Calculated properties

Pb3HfTi2O9 (Cmmm), at 4 GPa
functional: r2SCAN
unit-cell parameter a: 5.615 angstrom
unit-cell parameter b: 16.84 angstrom
unit-cell parameter c: 3.993 angstrom
crystallographic density D_x: 9.149 g/cm^3
average nearest-neighbor distance ⟨d_NN⟩: 2.090 angstrom
shortest O–neighbor distance in the first coordination shell: 1.907 angstrom

Cs2SnF6 (Fm-3m), at 5 GPa
functional: PBEsol
unit-cell parameter a: 8.545 angstrom
crystallographic density D_x: 5.307 g/cm^3
average nearest-neighbor distance ⟨d_NN⟩: 2.213 angstrom
average distance from the Sn site to its 6 nearest neighbors: 1.981 angstrom

Y4AsO4Cl (P2/m)
functional: r2SCAN
unit-cell parameter a: 6.607 angstrom
unit-cell parameter b: 3.839 angstrom
unit-cell parameter c: 6.782 angstrom
crystallographic density D_x: 5.116 g/cm^3
average nearest-neighbor distance ⟨d_NN⟩: 2.379 angstrom
lattice angle β of the conventional cell: 90.81 deg

KCaZrTaO6 (F-43m)
functional: r2SCAN
unit-cell parameter a: 8.119 angstrom
crystallographic density D_x: 5.552 g/cm^3
average nearest-neighbor distance ⟨d_NN⟩: 2.169 angstrom
shortest Ca–neighbor distance in the first coordination shell: 2.871 angstrom
largest Ca–ligand distance in the first coordination shell: 2.871 angstrom

CoNi3Si4 (Pmc21), +0.8% isotropic strain within the (001) plane
functional: PBE
unit-cell parameter a: 3.263 angstrom
unit-cell parameter b: 11.55 angstrom
unit-cell parameter c: 5.178 angstrom
crystallographic density D_x: 5.912 g/cm^3
average nearest-neighbor distance ⟨d_NN⟩: 2.285 angstrom
shortest Si–neighbor distance in the first coordination shell: 2.262 angstrom

In4Ga2P5As (Pm), +1% isotropic strain within the (100) plane
functional: PBE
unit-cell parameter a: 5.789 angstrom
unit-cell parameter b: 4.165 angstrom
unit-cell parameter c: 12.54 angstrom
crystallographic density D_x: 4.549 g/cm^3
average nearest-neighbor distance ⟨d_NN⟩: 2.491 angstrom
shortest In–neighbor distance in the first coordination shell: 2.560 angstrom

Mn6InGaN2 (P4/mmm), -4.5% isotropic strain within the (001) plane
functional: PBEsol
unit-cell parameter a: 3.602 angstrom
unit-cell parameter c: 7.910 angstrom
crystallographic density D_x: 8.774 g/cm^3
average nearest-neighbor distance ⟨d_NN⟩: 1.989 angstrom
shortest Mn–neighbor distance in the first coordination shell: 1.806 angstrom
largest Mn–ligand distance in the first coordination shell: 1.992 angstrom

LiMg7 (P-6m2), +0.5% biaxial strain in the (0001) plane
functional: PBEsol
unit-cell parameter a: 6.373 angstrom
unit-cell parameter c: 5.049 angstrom
crystallographic density D_x: 1.656 g/cm^3
average nearest-neighbor distance ⟨d_NN⟩: 3.118 angstrom
shortest Li–neighbor distance in the first coordination shell: 3.110 angstrom
largest Li–ligand distance in the first coordination shell: 3.187 angstrom

WRe (Cmmm), -2% biaxial strain in the (100) plane
functional: PBEsol
unit-cell parameter a: 3.191 angstrom
unit-cell parameter b: 4.347 angstrom
unit-cell parameter c: 4.307 angstrom
crystallographic density D_x: 20.57 g/cm^3
average nearest-neighbor distance ⟨d_NN⟩: 2.680 angstrom
shortest W–neighbor distance in the first coordination shell: 2.680 angstrom

Lu5Cr2B2C5 (Cmmm)
functional: PBE
unit-cell parameter a: 7.846 angstrom
unit-cell parameter b: 14.52 angstrom
unit-cell parameter c: 3.344 angstrom

Pb2HfTiO6 (I4/m)
functional: PBE
unit-cell parameter a: 5.710 angstrom
unit-cell parameter c: 8.159 angstrom
crystallographic density D_x: 9.199 g/cm^3
average nearest-neighbor distance ⟨d_NN⟩: 2.137 angstrom
shortest Pb–neighbor distance in the first coordination shell: 2.680 angstrom
largest Pb–ligand distance in the first coordination shell: 3.075 angstrom

TaNb2N3 (Cm)
functional: PBE
unit-cell parameter a: 7.720 angstrom
unit-cell parameter b: 2.957 angstrom
unit-cell parameter c: 5.880 angstrom
crystallographic density D_x: 10.35 g/cm^3
average nearest-neighbor distance ⟨d_NN⟩: 2.230 angstrom
lattice angle β of the conventional cell: 102.1 deg

ordered Si0.5Ge0.25Sn0.25 (Pmm2)
functional: PBEsol
unit-cell parameter a: 4.054 angstrom
unit-cell parameter b: 4.078 angstrom
unit-cell parameter c: 5.783 angstrom
crystallographic density D_x: 4.299 g/cm^3
average nearest-neighbor distance ⟨d_NN⟩: 2.448 angstrom
shortest Sn–neighbor distance in the first coordination shell: 2.565 angstrom

Ga2Al2Sb3P (P3m1), +1.5% isotropic strain within the (0001) plane
functional: PBEsol
unit-cell parameter a: 4.269 angstrom
unit-cell parameter c: 13.78 angstrom
crystallographic density D_x: 4.503 g/cm^3
average nearest-neighbor distance ⟨d_NN⟩: 2.558 angstrom
shortest Al–neighbor distance in the first coordination shell: 2.535 angstrom
largest Al–ligand distance in the first coordination shell: 2.687 angstrom

GdN (Fm-3m), at 8 GPa
functional: PBEsol
unit-cell parameter a: 4.850 angstrom
crystallographic density D_x: 9.969 g/cm^3
average nearest-neighbor distance ⟨d_NN⟩: 2.425 angstrom
shortest Gd–neighbor distance in the first coordination shell: 2.425 angstrom
largest Gd–ligand distance in the first coordination shell: 2.425 angstrom
volumetric change: -4.453 %
observed: GdN (cubic, Fm-3m) at ambient pressure: density 9.1 g/cm³ (theoretical density); GdN (rocksalt, Fm-3m) at ambient pressure: a = 4.98 Å

ordered Ta0.25Nb0.75 (Fm-3m)
functional: PBE
unit-cell parameter a: 6.621 angstrom
crystallographic density D_x: 10.52 g/cm^3
average nearest-neighbor distance ⟨d_NN⟩: 2.867 angstrom